Simulation summary

C2H4P4 (No. 9), at 1.5 GPa by HSE06+D3 -> frequency of the lowest Γ-point optical mode (negative values denote imaginary frequencies) 11.95 cm⁻¹